{"compound": "Ti5Fe4Zn", "space_group": "No. 123", "method": "DFT-r2SCAN", "elastic stiffness constant C11 [GPa]": 288, "elastic stiffness constant C12 [GPa]": 72.0, "elastic stiffness constant C13 [GPa]": 91.8, "elastic stiffness constant C33 [GPa]": 260, "elastic stiffness constant C44 [GPa]": 83.6, "elastic stiffness constant C66 [GPa]": 80.9}
{"compound": "PrIn2Cl5", "space_group": "No. 62", "method": "r2SCAN+rVV10", "elastic stiffness constant C11 [GPa]": 33.3, "elastic stiffness constant C12 [GPa]": 17.8, "elastic stiffness constant C13 [GPa]": 14.0, "elastic stiffness constant C22 [GPa]": 50.8, "elastic stiffness constant C23 [GPa]": 25.3, "elastic stiffness constant C33 [GPa]": 32.4}
{"compound": "YBi2O4Te", "space_group": "P4/mmm", "method": "DFT-r2SCAN", "elastic stiffness constant C11 [GPa]": 137, "elastic stiffness constant C12 [GPa]": 94.5, "elastic stiffness constant C13 [GPa]": 29.6, "elastic stiffness constant C33 [GPa]": 77.7, "elastic stiffness constant C44 [GPa]": 23.2, "elastic stiffness constant C66 [GPa]": 77.4}
{"compound": "GdMoC2", "space_group": "No. 62", "method": "DFT-r2SCAN", "elastic stiffness constant C44 [GPa]": 113, "elastic stiffness constant C55 [GPa]": 132, "elastic stiffness constant C66 [GPa]": 116}
{"compound": "TiV5", "space_group": "No. 2", "method": "DFT-r2SCAN", "elastic stiffness constant C11 [GPa]": 206, "elastic stiffness constant C12 [GPa]": 117, "elastic stiffness constant C13 [GPa]": 104, "elastic stiffness constant C22 [GPa]": 223, "elastic stiffness constant C23 [GPa]": 91.5, "elastic stiffness constant C33 [GPa]": 236}
{"compound": "Sr2MnTiO6", "space_group": "No. 225", "method": "r2SCAN+U", "elastic stiffness constant C11 [GPa]": 350, "elastic stiffness constant C12 [GPa]": 109, "elastic stiffness constant C44 [GPa]": 129}
{"compound": "zinc blende beryllium sulfide", "space_group": "No. 216", "method": "DFT-r2SCAN", "elastic stiffness constant C11 [GPa]": 165, "elastic stiffness constant C12 [GPa]": 63.8, "elastic stiffness constant C44 [GPa]": 87.2}
{"compound": "Ta2Rh3Ir3", "space_group": "No. 47", "method": "DFT-r2SCAN", "elastic stiffness constant C44 [GPa]": 236, "elastic stiffness constant C55 [GPa]": 240, "elastic stiffness constant C66 [GPa]": 234}
{"compound": "Ti3InN", "space_group": "C2/m", "method": "DFT-r2SCAN", "elastic stiffness constant C46 [GPa]": 1.1}
{"compound": "La6MgAg5", "space_group": "No. 71", "method": "DFT-r2SCAN", "elastic stiffness constant C11 [GPa]": 76.1, "elastic stiffness constant C12 [GPa]": 44.4, "elastic stiffness constant C13 [GPa]": 30.3, "elastic stiffness constant C22 [GPa]": 65.8, "elastic stiffness constant C23 [GPa]": 43.4, "elastic stiffness constant C33 [GPa]": 76.6}
{"compound": "VFeCoNi", "space_group": "No. 47", "method": "DFT-r2SCAN", "elastic stiffness constant C44 [GPa]": 168, "elastic stiffness constant C55 [GPa]": 167, "elastic stiffness constant C66 [GPa]": 150}
{"compound": "Sr2RhIrO8", "space_group": "No. 2", "method": "DFT-r2SCAN", "elastic stiffness constant C45 [GPa]": 5.2, "elastic stiffness constant C46 [GPa]": -5.5, "elastic stiffness constant C56 [GPa]": 9.5}
{"compound": "Sr2Ni4GeSi", "space_group": "No. 164", "method": "DFT-r2SCAN", "elastic stiffness constant C11 [GPa]": 198, "elastic stiffness constant C12 [GPa]": 79.7, "elastic stiffness constant C13 [GPa]": 26.7, "elastic stiffness constant C33 [GPa]": 126, "elastic stiffness constant C44 [GPa]": 17.2, "elastic stiffness constant C14 [GPa]": 0.6}
{"compound": "C3H9N3O3", "space_group": "No. 2", "method": "r2SCAN+rVV10", "elastic stiffness constant C11 [GPa]": 37.2, "elastic stiffness constant C12 [GPa]": 30.2, "elastic stiffness constant C13 [GPa]": 4.6, "elastic stiffness constant C22 [GPa]": 39.1, "elastic stiffness constant C23 [GPa]": 3.3, "elastic stiffness constant C33 [GPa]": 18.7}
{"compound": "Ba4Pt3Au", "space_group": "No. 25", "method": "DFT-r2SCAN", "elastic stiffness constant C11 [GPa]": 65.4, "elastic stiffness constant C12 [GPa]": 37.5, "elastic stiffness constant C13 [GPa]": 30.3, "elastic stiffness constant C22 [GPa]": 62.6, "elastic stiffness constant C23 [GPa]": 33.9, "elastic stiffness constant C33 [GPa]": 64.2}
{"compound": "YRu4As12", "space_group": "Im-3", "method": "DFT-r2SCAN", "elastic stiffness constant C11 [GPa]": 251, "elastic stiffness constant C12 [GPa]": 79.6, "elastic stiffness constant C44 [GPa]": 70.3}
{"compound": "BaCuO2", "space_group": "P63/mmc", "method": "DFT-r2SCAN", "elastic stiffness constant C11 [GPa]": 65.7, "elastic stiffness constant C12 [GPa]": 36.5, "elastic stiffness constant C13 [GPa]": 44.6, "elastic stiffness constant C33 [GPa]": 112, "elastic stiffness constant C44 [GPa]": 7.6}
{"compound": "low-temperature germanium disulfide", "space_group": "No. 43", "method": "r2SCAN+rVV10", "elastic stiffness constant C11 [GPa]": 56.0, "elastic stiffness constant C12 [GPa]": 12.4, "elastic stiffness constant C13 [GPa]": 19.6, "elastic stiffness constant C22 [GPa]": 72.4, "elastic stiffness constant C23 [GPa]": 7.5, "elastic stiffness constant C33 [GPa]": 23.6}
{"compound": "CdBiSb", "space_group": "P1", "method": "r2SCAN+rVV10", "elastic stiffness constant C44 [GPa]": 27.1, "elastic stiffness constant C55 [GPa]": 15.1, "elastic stiffness constant C66 [GPa]": 13.9, "elastic stiffness constant C14 [GPa]": -1.6, "elastic stiffness constant C15 [GPa]": -5.0, "elastic stiffness constant C16 [GPa]": -4.4}
{"compound": "Fe5NiRh2", "space_group": "No. 139", "method": "DFT-r2SCAN", "elastic stiffness constant C11 [GPa]": 337, "elastic stiffness constant C12 [GPa]": 104, "elastic stiffness constant C13 [GPa]": 158, "elastic stiffness constant C33 [GPa]": 273, "elastic stiffness constant C44 [GPa]": 119, "elastic stiffness constant C66 [GPa]": 56.8}
{"compound": "Sc6SiAs2S3", "space_group": "No. 12", "method": "DFT-r2SCAN", "elastic stiffness constant C11 [GPa]": 201, "elastic stiffness constant C12 [GPa]": 38.7, "elastic stiffness constant C13 [GPa]": 37.7, "elastic stiffness constant C22 [GPa]": 173, "elastic stiffness constant C23 [GPa]": 69.2, "elastic stiffness constant C33 [GPa]": 173}
{"compound": "K2Fe(SO4)2·2H2O", "space_group": "No. 2", "method": "r2SCAN+U", "elastic stiffness constant C45 [GPa]": -5.7, "elastic stiffness constant C46 [GPa]": -1.1, "elastic stiffness constant C56 [GPa]": 2.9}
{"compound": "Cu2GaAl2", "space_group": "Pmmn", "method": "DFT-r2SCAN", "elastic stiffness constant C44 [GPa]": 87.8, "elastic stiffness constant C55 [GPa]": 91.0, "elastic stiffness constant C66 [GPa]": 34.4}
{"compound": "ScAl2", "space_group": "No. 194", "method": "DFT-r2SCAN", "elastic stiffness constant C11 [GPa]": 201, "elastic stiffness constant C12 [GPa]": 39.0, "elastic stiffness constant C13 [GPa]": 50.3, "elastic stiffness constant C33 [GPa]": 173, "elastic stiffness constant C44 [GPa]": 71.8}
{"compound": "LaPt3AuB", "space_group": "P6/mmm", "method": "DFT-r2SCAN", "elastic stiffness constant C11 [GPa]": 274, "elastic stiffness constant C12 [GPa]": 121, "elastic stiffness constant C13 [GPa]": 114, "elastic stiffness constant C33 [GPa]": 286, "elastic stiffness constant C44 [GPa]": 31.4}
{"compound": "La3Co2Ga3", "space_group": "No. 12", "method": "DFT-r2SCAN", "elastic stiffness constant C11 [GPa]": 111, "elastic stiffness constant C12 [GPa]": 53.4, "elastic stiffness constant C13 [GPa]": 16.7, "elastic stiffness constant C22 [GPa]": 147, "elastic stiffness constant C23 [GPa]": 46.8, "elastic stiffness constant C33 [GPa]": 122}
{"compound": "ordered Cd0.5Zn0.5O", "space_group": "No. 4", "method": "DFT-r2SCAN", "elastic stiffness constant C46 [GPa]": 0.3}
{"compound": "YPb2", "space_group": "No. 63", "method": "DFT-r2SCAN", "elastic stiffness constant C44 [GPa]": 29.3, "elastic stiffness constant C55 [GPa]": 52.7, "elastic stiffness constant C66 [GPa]": 29.2}
{"compound": "Sc2MnNi9", "space_group": "P4/mmm", "method": "DFT-r2SCAN", "elastic stiffness constant C11 [GPa]": 243, "elastic stiffness constant C12 [GPa]": 126, "elastic stiffness constant C13 [GPa]": 131, "elastic stiffness constant C33 [GPa]": 241, "elastic stiffness constant C44 [GPa]": 113, "elastic stiffness constant C66 [GPa]": 111}
{"compound": "Ca2BiSb2", "space_group": "No. 71", "method": "r2SCAN+rVV10", "elastic stiffness constant C44 [GPa]": 9.2, "elastic stiffness constant C55 [GPa]": 30.1, "elastic stiffness constant C66 [GPa]": 18.6}
{"compound": "Ba3CuNb2O9 (barium copper niobate)", "space_group": "No. 12", "method": "DFT-r2SCAN", "remark": "elastically unstable", "elastic stiffness constant C44 [GPa]": -8.1, "elastic stiffness constant C55 [GPa]": 76.5, "elastic stiffness constant C66 [GPa]": 42.3, "elastic stiffness constant C15 [GPa]": 15.2, "elastic stiffness constant C25 [GPa]": 15.2, "elastic stiffness constant C35 [GPa]": 18.1}
{"compound": "C12H10ClNO2Ru", "space_group": "No. 2", "method": "r2SCAN+rVV10", "elastic stiffness constant C11 [GPa]": 22.5, "elastic stiffness constant C12 [GPa]": 8.8, "elastic stiffness constant C13 [GPa]": 10.3, "elastic stiffness constant C22 [GPa]": 30.7, "elastic stiffness constant C23 [GPa]": 14.2, "elastic stiffness constant C33 [GPa]": 24.1}